{"formula": "Li₃CdGeP₃", "sg": "No. 9", "case": "(13-3) face", "xc": "r2SCAN meta-GGA", "surface energy γ [J m-2]": 0.63}
{"formula": "Co₄Si₃O₁₂", "sg": "No. 122", "case": "(102) face, no spin", "xc": "r2SCAN meta-GGA", "surface energy γ [J m-2]": 1.75}
{"formula": "ordered Cs₁.₅Rb₀.₅Te₁.₅S₁.₅", "sg": "No. 1", "case": "(01-1) face", "xc": "r2SCAN+rVV10", "surface energy γ [J m-2]": 0.27}
{"formula": "half-Heusler TiNiSb", "case": "(100) face, no spin", "xc": "DFT-LDA", "surface energy γ [J m-2]": 1.63}